- LaHg3Al [I4mm], -1% biaxial strain in the (001) plane: r2SCAN+SOC cell volume per atom 23.6 Å³/atom
- Cu [Fm-3m], +0.5% biaxial strain in the (110) plane: GFN1-xTB (tight binding) strain energy Es 0.139 meV per atom, avg. in-plane stress (+ = tension) 0.362 GPa
- LaRu2Si2B [P4/mmm]: PBEsol electronic DOS in a window of about ±0.2 eV centered on the Fermi energy 0.423 states/eV per atom, shear modulus (VRH average) 114.2 GPa, Hill-averaged Young's modulus 282.3 GPa, elastic constant C11 392.4 GPa, elastic constant C12 123.8 GPa, elastic constant C13 68.90 GPa
- TaMo3N4 [P-3m1, trigonal]: PBEsol elastic constant C33 798.1 GPa, elastic constant C44 237.9 GPa, VRH Poisson's ratio 0.244, speed of sound (longitudinal, polycrystalline) 7.906 km/s, vt (polycrystal) 4.598 km/s, Debye temperature (elastic) 704.8 K
- InAl3N4 [P3m1], at 16 GPa: GW (G₀W₀@r2SCAN) computed minimum vertical band gap 3.067 eV
- V2WIn [P4/mmm, tetragonal], at the lattice parameters of Ti2WIn: PBEsol ⟨dNN⟩ 2.725 Å, avg. NN distance at the V site (9 neighbors) 2.795 Å
- SrIn2SnO6 [R3, rhombohedral]: LDA (remark: doubtful: it includes the strain energy of another functional's geometry) formation energy from the elements -2.20 eV/atom
- V2IrC [R3m, rhombohedral]: PBEsol elastic constant C13 173.2 GPa, elastic constant C33 582.4 GPa, elastic constant C44 139.3 GPa, VRH Poisson's ratio 0.271, speed of sound (longitudinal, polycrystalline) 6.698 km/s, vt (polycrystal) 3.754 km/s
- Cs4TeSeS4 [Cm, monoclinic]: PBEsol cell volume per atom 33.8 Å³/atom
- cubic VC, applied [110]–[001] shear of +2.25%: GW (G₀W₀@PBE) computed electronic band gap 0.00 eV; vs measured: unstrained VC (NaCl type, Fm-3m): band gap 0 eV (a metal, no gap)
- hcp Ru, -1.5% axial strain in the [0001] direction: N12 lowest zone-center optical phonon frequency (negative if imaginary) 202.3 1/cm
- NaSrTlCl6 [P312, trigonal]: r2SCAN CBM effective mass 0.70 mₑ
- PdPtNiSi3 [R3m, rhombohedral]: r2SCAN ρ_calc 8.321 g/cm³, ⟨dNN⟩ 2.325 Å, a-axis lattice constant 3.647 Å, c lattice constant 23.10 Å, avg. NN distance at the Pd site (8 neighbors) 2.627 Å
- Zn2Cd4SeTe5 [P3m1, trigonal], (0001) in-plane biaxial strain of +1.5%: r2SCAN50 computed electronic band gap 3.64 eV
- GaAlIn2PAs3 [Pmm2, orthorhombic]: HSE06 cell volume per atom 24.9 Å³/atom
- GaAlN2 [R3m, rhombohedral]: r2SCAN cell volume per atom 10.9 Å³/atom
- LiAgPb2I6 [R3], at 4 GPa: r2SCAN lowest zone-center optical phonon frequency (negative if imaginary) 35.15 1/cm, ⟨ε∞⟩ 6.180, isotropically averaged refractive index n(λ → ∞) 2.486
- MgSnPSb [I212121]: M06-HF computed minimum vertical band gap 4.781 eV
- Sr4ZnCd [Cmmm, orthorhombic]: PBEsol formation energy from the elements -0.16 eV/atom
- Mg2Pd3Sn [P-3m1, trigonal]: PBEsol basal-plane ρλ 9.504 10⁻¹⁶ Ω m², ρ0 × λ (∥ c) 10.38 10⁻¹⁶ Ω m², VRH Poisson's ratio 0.363, speed of sound (longitudinal, polycrystalline) 4.513 km/s, vt (polycrystal) 2.091 km/s, Debye temperature (elastic) 277.3 K
- Sc2AlN3 [Immm, orthorhombic], +2.4% axial strain in the [010] direction: r2SCAN strain energy Es 5.111 meV per atom, uniaxial tensile stress (negative in compression) 6.488 GPa
- Rb2PtF4Cl2 [I4/mmm, tetragonal]: optB88-vdW (remark: doubtful) hole effective mass (harmonic mean over directions) 2.177 mₑ
- CaAl2Si2O8 [P-3, trigonal]: LDA CBM effective mass 0.46 mₑ
- SrCa2Al [P4mm]: PBEsol compression modulus 23 GPa
- Ca2BiSb2 [Immm, orthorhombic]: rMS-RPBEl electronic DOS in a window of about ±0.2 eV centered on the Fermi energy 0.408 states/eV per atom
- GaAl2N3 [Imm2, orthorhombic]: r2SCAN (remark: without LO-TO splitting) highest Γ-point phonon frequency 729 1/cm
- Mg3BN3 [P4/mmm, tetragonal]: PET-MAD-S 1.6 (machine-learned potential) lowest zone-center optical phonon frequency (negative if imaginary) 157.4 1/cm, isotropic average of the lattice thermal conductivity tensor at 300 K 16.88 W/(m K), κ_lat ⊥ c at 300 K 19.40 W/(m K), phonon thermal conductivity along the c-axis at 300 K 11.84 W/(m K), mean phonon thermal conductivity κph at 300 K, excluding phonon-isotope scattering 17.56 W/(m K)
- SrTiIrIn [F-43m, cubic]: PBEsol hole effective mass (harmonic mean over directions) 0.446 mₑ
- ZnPd2Cu [Fm-3m, cubic], (110) in-plane biaxial strain of -1.6%: r2SCAN (remark: without LO-TO splitting) highest Γ-point phonon frequency 235 1/cm
- Ca2Bi2O7 [C2/m, monoclinic], at the lattice parameters of Ca2V2O7: r2SCAN (remark: doubtful) ⟨ε∞⟩ 4.561, isotropically averaged refractive index n(λ → ∞) 2.136
- KNaAl2Po3Te [C2, monoclinic]: r2SCAN+SOC hole effective mass (harmonic mean over directions) 0.476 mₑ, mixing enthalpy with respect to Fmm2 Na2Al2Po3Te and Fmm2 K2Al2Po3Te 5.858 meV per atom
- ZnSb2Te [R3m, rhombohedral]: SCAN+rVV10 formation energy from the elements -0.11 eV/atom